Computed values

formula & symmetry & case & method & remark & result \\
\hline
β-Si3N4 & No. 176 & Pb_Si center, spin magnetic moments of 1 and 0 μB in charge states -1 and -2, respectively & HISS & one charge is never the lowest (negative U); it has rearranged away from the named sites; such values missed their lab check & Franck–Condon shift dFC in charge state -1, from the geometry of charge state -2 1.40 eV; Franck–Condon shift dFC in charge state -2, from the geometry of charge state -1 2.85 eV \\
alpha-quartz SiO2 & - & Nb_Si center, spin magnetic moments of 2 and 1 μB in charge states -1 and -2, respectively & DFT (r2SCAN) & a lower electronic state was found; from an extrapolated curve; such values missed their lab check & Franck–Condon shift dFC in charge state -2, from the geometry of charge state -1 2.92 eV \\
baddeleyite-type HfO2 & - & B_i center, spin magnetic moments of 1 and 0 μB in charge states -2 and -3, respectively, metastable in charge state -3 & DFT (r2SCAN) & one charge is never the lowest (negative U); such values missed their lab check & Franck–Condon shift dFC in charge state -2, from the geometry of charge state -3 0.98 eV; Huang–Rhys factor in charge state -2, starting from the geometry of charge state -3 29; effective phonon energy ħΩ in charge state -2, along the -2/-3 configuration coordinate 27 meV; Franck–Condon shift dFC in charge state -3, from the geometry of charge state -2 0.93 eV; Huang–Rhys factor in charge state -3, starting from the geometry of charge state -2 27; effective phonon energy ħΩ in charge state -3, along the -2/-3 configuration coordinate 27 meV \\
4H-SiC & P63mc & Re on Si's site, on the quasi-cubic site of Si, net spin 1 μB at charge +2 and 2 μB at charge +1 & DD-r2SCAN & such values missed their lab check & Franck–Condon shift dFC in charge state +2, from the geometry of charge state +1 0.33 eV; Huang–Rhys factor in charge state +2, starting from the geometry of charge state +1 3.8; effective phonon energy ħΩ in charge state +2, along the +2/+1 configuration coordinate 79 meV; Franck–Condon shift dFC in charge state +1, from the geometry of charge state +2 0.34 eV; Huang–Rhys factor in charge state +1, starting from the geometry of charge state +2 3.9; effective phonon energy ħΩ in charge state +1, along the +2/+1 configuration coordinate 79 meV \\
diamond cubic Si & - & Sc_i center, spin magnetic moments of 0 and 1 μB in charge states +3 and +2, respectively & DFT (r2SCAN) & one charge would lose its carrier to a band; such values missed their lab check & Franck–Condon shift dFC in charge state +3, from the geometry of charge state +2 0.05 eV; Huang–Rhys factor in charge state +3, starting from the geometry of charge state +2 1.8; effective phonon energy ħΩ in charge state +3, along the +3/+2 configuration coordinate 30 meV; Franck–Condon shift dFC in charge state +2, from the geometry of charge state +3 0.05 eV; Huang–Rhys factor in charge state +2, starting from the geometry of charge state +3 1.7; effective phonon energy ħΩ in charge state +2, along the +3/+2 configuration coordinate 30 meV \\